DFT results

K₈LiTe (P3m1, #156) by phonons alone in PBEsol, at 300 K -> electron MFP at 300 K 24.9 nm
ZnBeS₂ (P4̄m2, #115) by DD-r2SCANH with spin-orbit coupling -> theoretical band gap 4.63 eV
KSiB3 (R-3m), (0001) surface by r2SCAN+rVV10 -> work function 2.36 eV
Zn₂GaSbO₆ (R3, #146), temperature: 300, bands: hse06, carriers: electrons, doping: 19 by derived from HSE06 and from r2SCAN's bands fitted to HSE06's (with spin-orbit coupling) -> theoretical electronic band gap E_g with SOC included 3.48 eV
LiLa₃Y₃Al₃Te₂Se₁₂ (P3, #143) by Meep, on r2SCAN+rVV10 with the gap of HSE06 -> metalens zone efficiency at 532 nm 78 %
NdGd3Ge4O14 (R-3m) by HSE06, on the structure from r2SCAN -> high-frequency relative permittivity 4.08
Y₈Rh₇ (Pm3̄m, #221), spin-orbit: if heavy by phonons alone in r2SCAN, at 300 K -> phonon-limited electrical resistivity at 300 K (r2SCAN, including any spin-orbit correction) 18.61 μΩ-cm, electron MFP at 300 K (r²SCAN, incl. SOC correction if any) 12.5 nm
LiBa₂GaP₂H₂ (112) surface (P4̄m2, #115) by r²SCAN -> surface energy σ 0.63 J/m^2
Rb₂BaPb₂UO₉ (101̄0) surface (P3̄m1, #164) by r²SCAN -> surface energy σ 0.80 J/m^2
Li₃CoTa₂O₈ (C2/m, #12) by the Bethe-Salpeter equation (on r2SCAN's bands) -> BSE binding energy of the lowest singlet exciton 2.021 eV, energy offset ΔE of the lowest optically bright exciton from the lowest singlet state 1874 meV, offset above S_1 of the lowest singlet exciton that is not optically dark 1689 meV, total oscillator strength per unit volume of the lowest-energy bright exciton 0.12 per nm³, f_osc (first bright exciton, optimal polarization) 0.3 per nm³, energy of the lowest singlet exciton relative to the lowest triplet 649.0 meV
InGe3P (Imm2) by r2SCAN+rVV10 -> volume 23.8 Å³/atom
BiTa₇O₁₉ (P6̄c2, #188) by HSE06 -> theoretical minimum direct band gap 4.50 eV, theoretical electronic band gap E_g with SOC included 4.07 eV, mass per unit volume 8.82 g/cc, formation energy ΔE_cp relative to the most competing phases -7 meV per atom
LiBiO₂ (Pmn2₁, #31) by HSEsol -> heat of formation -1.45 eV/atom
NaNiSbO4 (Pmc21) by a learned potential, quasi-harmonic to first order, on a structure that the potential relaxed and DFT didn't -> MLIP-predicted CLTE at T = 300 K, averaged over the three axes 10.5 ×10⁻⁶ K⁻¹, MLIP-predicted mean CLTE, 300 K to 1000 K 12.1 ×10⁻⁶ K⁻¹, average Grüneisen parameter at 300 K from a machine-learning potential 1.36, MLIP-predicted isochoric thermal pressure coefficient at 300 K 3.96 MPa/K, linear thermal expansion coefficient along the a axis at 300 K from a machine-learning potential 7.2 ×10⁻⁶ K⁻¹, coefficient of thermal expansion in the b direction at 300 K calculated with a machine learning interatomic potential 9.7 ×10⁻⁶ K⁻¹
Zr₂TiN₄ (Pnma, #62) by r²SCAN -> heat of formation -1.72 eV/atom
Zn₂CoMn₉N₁₂ (P3m1, #156) by r²SCAN -> K_0 159 GPa